Calculated properties

monoclinic Ga2O3, Cu-on-Ga substitution, charge 0, spin 1, on the Ga site with 6 O at a mean 2.00 Å, about Cs symmetry, nucleus: Cu with 6 O at 1.94 to 2.05 Å, part of the defect and with the most spin
functional: r2SCAN on HSE06 geometries
net unpaired spin inside the atomic Voronoi polyhedron: 1.030 electrons

P-3m1 Pt2Al3(01-12) under a thin melt-quenched SiO2 layer, layer with 40 atoms nm⁻², mean of 2 structures, cell cross-section 151 Å²
functional: PBEsol + Boltzmann transport
remark: the same calculation in r2SCAN missed its lab check on pure metals; a learned potential made the layer
diffuse scattering fraction 1 - p (0 for specular scattering): 0.881
current-direction-averaged slope of film resistivity versus inverse thickness per surface, thick-film limit: 25.17 μΩ cm nm
(ρ − ρ_bulk)·d per surface of a thick film, current parallel to [2-1-10]: 20.71 μΩ cm nm
(ρ − ρ_bulk)·d per surface of a thick film, current parallel to [01-1-1]: 29.62 μΩ cm nm

α-cristobalite SiO2(101) with 4.9 single silanols per nm², band of the Si-O stretch of OH bonded to Hf and Si (mixed with the motion of the slab's own bonds; one mode per cell) at the reacting site before the step O-HfCl3* + NH3 → O-HfCl2(NH2)* + HCl (earlier: HfCl4 binds at O-H and loses Cl as HCl), 1.6 nm² cell
functional: rev-vdW-DF2
bond length averaged over the stretching bonds: 1.688 angstrom

baddeleyite (ZrO2), P in an interstitial position
functional: DD-RSH-CAM
remark: a lower state may be missing; this method missed its lab check
highest stable defect charge state: 5 e
lowest stable defect charge state: -3 e

gas-phase dissociative ionization e⁻ + tBuNH2 → CH3C(CH2)(CH3)NH2 + H⁺ + 2 e⁻, parent molecule: tert-butylamine
functional: r2SCAN-D4//ωB97X-D3(BJ)
reaction threshold energy from thermochemistry at 0 K: 17.67 eV

hexagonal La2O3 [P-3m1], Co migration by the interstitial mechanism, path: the lowest for long-range travel within one plane, charge 0
functional: r2SCAN
remark: a rival form or path lies close; not checked against measurements
migration volume ΔV_m = ∂E_m/∂P: -3.6 Å³

Cl-passivated Si(100)-2×1 with each dimer atom bonded to one Cl, reaction SiCl4 → SiCl3* + Cl* (opening one of the surface's Si-Si bonds), cell footprint 1.18 nm², gas pressure set to 10 Pa
functional: transition-state theory on optB88-vdW//r2SCAN+rVV10
remark: r2SCAN+rVV10 missed its lab check on sticking probabilities; the product can fall back, so it assumes a further step that takes 1 s
log10 of the net rate per site in s⁻¹ at 150 °C, ignoring competing reactions: -38.3
log10 of the net rate per site in s⁻¹ at 250 °C, ignoring competing reactions: -30.9
log10 of the net rate per site in s⁻¹ at 350 °C, ignoring competing reactions: -26.6
log10 of the net rate per site in s⁻¹ at 450 °C, ignoring competing reactions: -24.6

CaPd2P2 [I4/mmm], DFT-r2SCAN optimised crystal structure
functional: r2SCAN
specific Sharvin conductance, (001) plane: 0.661 ×10¹⁵ S/m²
specific Sharvin conductance, (100) plane: 0.486 ×10¹⁵ S/m²
specific Sharvin conductance, (110) plane: 0.501 ×10¹⁵ S/m²
specific Sharvin conductance, (101) plane: 0.534 ×10¹⁵ S/m²
specific Sharvin conductance, (111) plane: 0.516 ×10¹⁵ S/m²

isolated ZnO(110) slab of 7 cation planes built from the B1 (Fm-3m) phase, nothing adsorbed on either face
functional: one-shot HSE06 on r2SCAN+rVV10 orbitals and geometries
remark: not checked against measurements; it may have no barrier to the lower form; only metastable; the k-mesh can miss a band edge
χ (bulk CBM, two-surface average): 3.95 eV

amorphous InGaZnO4 (cooled at 3 K/ps), O atom (bonded to 1 In, 1 Ga and 1 Zn; to 2 Ga and 1 Zn without the defect; 1.90 Å from the defect) at an O vacancy (charge +2; the missing O was bonded to 1 In, 1 Ga and 2 Zn; nearest metals Zn at 2.1 Å, In at 2.2 Å, Zn at 2.3 Å, Ga at 2.6 Å and Ga at 3.6 Å)
functional: LAK on r2SCAN geometries
remark: such values missed their lab check; a learned potential made the glass; includes a lasting rearrangement of the glass
oxygen-17 quadrupolar coupling C_Q: 5.50 MHz

abstraction reaction MoCl5 + CH3 → MoCl4 + CH3Cl in the gas phase
functional: transition-state theory with Eckart tunneling on CCSD(T)//ωB97X-D3(BJ)
remark: not checked against measurements; overstated, as the saddle lies below the reactants; its basis overbinds saddles with such heavy atoms, so the barrier is probably too low
log10 of the bimolecular rate constant in cm³/(molecule·s) at 100 °C (high-pressure limit): -15.3
log10 of the bimolecular rate constant in cm³/(molecule·s) at 200 °C (high-pressure limit): -15.0
log10 of the bimolecular rate constant in cm³/(molecule·s) at 300 °C (high-pressure limit): -14.8
log10 of the bimolecular rate constant in cm³/(molecule·s) at 400 °C (high-pressure limit): -14.6

second intermediate in the aqueous cleavage of the Si-O bond of Si(OH)F2-OSi(OH)3 (a cluster model of SiO2) by water, 3 further explicit waters, in pure water, associative path; at this point: adduct
functional: ωB97M-V/SMD//B3LYP-D4
Wiberg bond index of the Si–O bond to the leaving group: 0.65
intrinsic atomic orbital (IAO) charge on the Si center: 1.96 e
net atomic charge of the leaving O from IAO population analysis: -1.02 e

zincblende SiGe, F in an interstitial position adjacent to a vacancy on the Ge sublattice, an ordered alloy, charge -1, spin 1, about Cs symmetry, nucleus: Ge with 3 Si at 2.39 to 2.42 Å, with the most spin, mean of 3 alike
functional: r2SCAN on HSE06 geometries
remark: the isotropic part lacks core polarization
⁷³Ge Fermi contact hyperfine interaction: -108 MHz
anisotropic ⁷³Ge hyperfine coupling constant b (A∥ = a + 2b): -7.09 MHz

polar o-ZrO2 with 3.12% of the cations replaced by Mg and 1.56% of the O sites left vacant as compensation, Zr31MgO63 SQS (one configuration), (001) film strained biaxially by +1%, collective polarization reversal, anions crossing the cation planes, Pbcm-mediated
functional: r2SCAN
remark: the same calculation in r2SCAN+rVV10 missed its lab check; real films switch at far lower fields
homogeneous-switching coercive field from the path's steepest slope, forward: 14.6 MV/cm
backward-switching intrinsic E_c, from the steepest gradient of the energy–polarization path: 14.6 MV/cm

B substituting for Si at the coincidence interface of tetragonal WSi2(110) with Ta-terminated WC-type TaN(0001), most stable solute position, Γ = 1/0.71 atoms/nm², 4:9 interface supercell, twisted by 0.2°, TaN lattice strained 3.1% and 2.3%
functional: r2SCAN
remark: an idealized interface, with no sites tried inside the TaN
closest B-Si separation at the solute atom: 2.32 angstrom
closest B-W separation at the solute atom: 2.34 angstrom
closest B-Ta separation at the solute atom: 2.38 angstrom
q_Bader of the B solute: -0.83 e
Voronoi cell volume of the B solute: 11.9 Å³

hydroxylated MgO(111), with 13.1 bridging OH per nm², etch step *Mg + *OH + HBr(g) → *Mg-Br + H2O(g) (HBr turning OH into H2O), computational cell spanning 0.91 nm² in the surface plane
functional: HSE06-D3(BJ)//r2SCAN+rVV10
calculated band gap of the thin slab before the reaction step, including surface states: 3.80 eV
highest occupied level of the slab relative to the vacuum level before reaction: -4.52 eV
energy of the lowest unoccupied state of the initial slab, referenced to vacuum: -0.72 eV
calculated band gap E_g of the thin slab after reaction (surface states included, any gas-phase product removed): 3.82 eV
vacuum-aligned highest occupied level of the product slab, free of gaseous products: -5.93 eV
E_LUMO of the reacted slab (E_vac = 0, any gas product removed): -2.11 eV